Ti-substituted InAs (F-43m, 3.12% Ti occupancy on the In site, 5.6×10²⁰ cm⁻³), neutral dopant array, unrelaxed cell (undoped r2SCAN+rVV10 lattice), site symmetry -42m, SOC off
functional: DFT (r2SCAN)
remark: not checked against measurements; another form is close in energy, and other methods may prefer it
magnetic moment per impurity atom: 0.93 Bohr magnetons
site-projected magnetic moment of Ti: 0.79 Bohr magnetons
magnetic moment on the nearest neighbors of Ti: -0.07 Bohr magnetons